compound; case; theory; I-Si bond length within the adsorbate [Å]; Si-H bond length within the adsorbate [Å]
SiH2I2 on diazabutadiene-precovered (0.7 iPr-dad nm⁻²) Si-terminated CoSi2(111); 1.49 nm² cell, iPr-dad: 1,4-diisopropyl-1,4-diazabutadiene; rev-vdW-DF2; 2.46; 1.49